First-principles data

According to rigid-ion Morse (force field), Ge2 O8 Si1 Zr1 (space group Cmm2) has a Hill shear modulus of 141.8 GPa and an E_VRH of 364.5 GPa.